Calculated properties

## monoclinic LiAsO3 (space group C2/c, monoclinic)
r2SCAN meta-GGA results
stiffness coefficient c44: 46.7 GPa
stiffness coefficient c55: 35.4 GPa
stiffness coefficient c66: 25.6 GPa
stiffness coefficient c15: 18.3 GPa
stiffness coefficient c25: 7.3 GPa
stiffness coefficient c35: -0.8 GPa

## Cd2GeTe4 (space group I-4)
r2SCAN+rVV10 results
volume: 32.8 Å3/atom

## monoclinic C11H15NO2 (space group P21, monoclinic)
r2SCAN+rVV10 results
E_form: -0.20 eV per atom

## CsK2CoH6 (space group R-3)
r2SCAN meta-GGA results
Vzz at the Cs nucleus: 3.72 ×10²¹ V/m²
asymmetry parameter of the electric field gradient at Cs: 0.00
Cs NQCC (absolute value): 0.309 MHz
highest nuclear quadrupole resonance frequency of cesium: 0.066 MHz
Vzz at the K nucleus: -0.52 ×10²¹ V/m²
asymmetry parameter of the electric field gradient at K: 0.00

## triclinic NaEu(SeO4)2 (space group P-1, triclinic)
r2SCAN meta-GGA results
nearest-neighbour bond length d(Se–O): 1.62 Å
nearest-neighbour bond length d(Na–O): 2.34 Å
nearest-neighbour bond length d(Eu–O): 2.37 Å

## orthorhombic YMgAlSe4 (space group Imma, orthorhombic)
r2SCAN+rVV10 results
B/G ratio: 2.27
speed of longitudinal sound waves: 4.91 km s⁻¹
transverse sound velocity: 2.59 km s⁻¹
mean sound velocity vm: 2.89 km s⁻¹
Debye temperature: 296 K
minimum lattice thermal conductivity: 0.66 W/m·K

## BaSm2Se4 (space group Pnma)
r2SCAN+rVV10 results
energy separation ΔE to the next valence band: 0.03 eV

## orthorhombic Ba3Ga8 (space group Immm, orthorhombic)
r2SCAN meta-GGA results
ħω_p: 2.71 eV
square root of the mean-square Fermi velocity: 4.44 ×10⁵ m/s
ρ0λ product: 35.7 ×10⁻¹⁶ Ω m²
min. plasma freq.: 1.91 eV
maximum plasma frequency: 3.11 eV
figure of merit ρλ along the optimal transport axis: 27.9 ×10⁻¹⁶ Ω m²

## PbCu2(SeO3)2Br2 (space group Cmcm)
r2SCAN meta-GGA results
net magnetization: 0.00 μ_B/atom

## orthorhombic V2Ni3B2 (space group Cmmm, orthorhombic)
r2SCAN meta-GGA results
Vzz at the V nucleus: 1.04 ×10²¹ V/m²
asymmetry parameter of the electric field gradient at V: 0.16
V NQCC (absolute value): 1.30 MHz
highest nuclear quadrupole resonance frequency of vanadium: 0.278 MHz
Vzz at the B nucleus: 0.07 ×10²¹ V/m²
asymmetry parameter of the electric field gradient at B: 0.73

## orthorhombic LaSc2Rh (space group Pnma, orthorhombic)
r2SCAN meta-GGA results
nearest-neighbour bond length d(La–Rh): 2.67 Å
nearest-neighbour bond length d(Sc–Rh): 2.68 Å

## monoclinic CeSnBr6 (space group C2/m, monoclinic)
r2SCAN+rVV10 results
electron effective mass for density of states calculations: 36 mₑ
effective conduction band density of states (300 K): 5.5e+21 cm^-3
energy separation to the next conduction band: 0.11 eV
effective mass (holes): 1.2 mₑ
effective hole mass in the layer plane: 0.86 mₑ
DOS effective mass m*_DOS (holes): 2.5 mₑ

## tetragonal HfZr2Ni4Bi2Sb2 (space group I-42m, tetragonal)
HSE06 hybrid DFT results
computed band gap: 0.52 eV

## triclinic Cr3(PO4)2 (space group P-1, triclinic)
r2SCAN+U results
nearest-neighbour bond length d(P–O): 1.51 Å
nearest-neighbour bond length d(Cr–O): 1.99 Å

## orthorhombic CsSmCdSe3 (space group Cmcm, orthorhombic)
r2SCAN+rVV10 results
effective hole mass parallel to a: 0.37 mₑ
hole eff. mass (c direction): 2.2 mₑ
hole mass along the b-axis: 2.8 mₑ

## tetragonal HfTi4Zn (space group P4/mmm, tetragonal)
r2SCAN meta-GGA results
450 nm reflectance: 48 %
550 nm reflectance: 52 %
633 nm reflectance: 59 %
650 nm reflectance: 59 %

## tetragonal PdAg4Au4 (space group I4/mmm, tetragonal)
r2SCAN meta-GGA results
palladium 4d occupation number per atom: 9.5
centroid of the occupied Pd 4d PDOS (EF = 0): -2.16 eV
silver 4d occupation number per atom: 9.9
centroid of the occupied Ag 4d PDOS (EF = 0): -4.54 eV
gold 5d occupation number per atom: 9.8
centroid of the occupied Au 5d PDOS (EF = 0): -4.22 eV

## trigonal SnSb2O6 (space group P-31m, trigonal)
r2SCAN meta-GGA results
electron effective mass: 0.39 mₑ

## orthorhombic LaZrS3 (space group Cmcm, orthorhombic)
r2SCAN meta-GGA results
stiffness coefficient c11: 164 GPa
stiffness coefficient c12: 60.5 GPa
stiffness coefficient c13: 55.3 GPa
stiffness coefficient c22: 116 GPa
stiffness coefficient c23: 73.2 GPa
stiffness coefficient c33: 175 GPa

## tetragonal Hf2RhSi2 (space group P4/mbm, tetragonal)
r2SCAN meta-GGA results
Vzz at the Si nucleus: 1.99 ×10²¹ V/m²
asymmetry parameter of the electric field gradient at Si: 0.39

## tetragonal MgPt6Sn (space group P4/mmm, tetragonal)
r2SCAN meta-GGA results
unscreened Drude plasma energy: 4.41 eV
lowest bulk plasmon energy: 19.14 eV
solar absorptance at zero transmittance: 39 %
luminous transmittance T_lum for a 10 nm thin film: 12 %
energy width ΔE of the hyperbolic window: 0.00 eV
average interband contribution to Im(ε) in the 800–2500 nm range: 28

## PtGeS3 (space group C2/m)
HSE06 hybrid DFT results
computed band gap: 2.05 eV

## Y2Cu15Al2 (space group R-3m)
r2SCAN meta-GGA results
minimum Cu–Cu interatomic distance: 2.45 Å
nearest-neighbour bond length d(Cu–Al): 2.57 Å
nearest-neighbour bond length d(Y–Cu): 2.99 Å

## orthorhombic MgZn (space group Cmmm, orthorhombic)
r2SCAN meta-GGA results
ħω_p: 7.72 eV
square root of the mean-square Fermi velocity: 11.4 ×10⁵ m/s
ρ0λ product: 9.80 ×10⁻¹⁶ Ω m²
min. plasma freq.: 7.10 eV
maximum plasma frequency: 8.12 eV
figure of merit ρλ along the optimal transport axis: 9.32 ×10⁻¹⁶ Ω m²

## hexagonal Gd3Mg3HgIn2 (space group P-62m, hexagonal)
r2SCAN meta-GGA results
worst-axis ρ0λ: 95.8 ×10⁻¹⁶ Ω m²

## monoclinic BaUBr6 (space group Cc, monoclinic)
r2SCAN+rVV10 shifted to the HSE06 gap results
optical absorption edge at 1 μm⁻¹ (direct transitions only): 3.49 eV
computed blueshift of the absorption onset from the bandgap: 0.45 eV
optical absorption edge at 10 μm⁻¹ (direct transitions only): 5.50 eV
direct-transition absorption coefficient α(589 nm): 0.00 per μm
limiting efficiency of a 0.5-micrometre-thick solar cell based on the direct absorption spectrum: 1.0 %

## monoclinic PrBr2Cl (space group P21/m, monoclinic)
HSE06 hybrid DFT results
remark: 4f levels left out
computed Eg (direct): 4.69 eV

## tetragonal Fr2CuBrCl6 (space group I4/mmm, tetragonal)
r2SCAN+rVV10 results
electron effective mass for density of states calculations: 1.8 mₑ
effective conduction band density of states (300 K): 5.9e+19 cm^-3
energy separation to the next conduction band: 1.75 eV
effective mass (holes): 1.1 mₑ
DOS effective mass m*_DOS (holes): 8.1 mₑ
300 K effective density of valence-band states NV: 5.7e+20 cm^-3

## Sc2InSn (space group P4/mmm)
r2SCAN meta-GGA results
450 nm reflectance: 52 %
550 nm reflectance: 49 %
633 nm reflectance: 47 %
650 nm reflectance: 48 %

## tetragonal AgPbF4 (space group I4/mcm, tetragonal)
r2SCAN meta-GGA results
nearest-neighbour bond length d(Ag–F): 2.10 Å
nearest-neighbour bond length d(Pb–F): 2.53 Å

## hexagonal BaAuGa (space group P-6m2, hexagonal)
r2SCAN meta-GGA results
450 nm reflectance: 54 %
550 nm reflectance: 57 %
633 nm reflectance: 55 %
650 nm reflectance: 57 %

## In2PoSe2 (space group I41md)
r2SCAN+rVV10 shifted to the HSE06 gap results
refractive index at 589 nm (E ⊥ c): 3.00
refractive index at 589 nm for light polarized along c: 3.01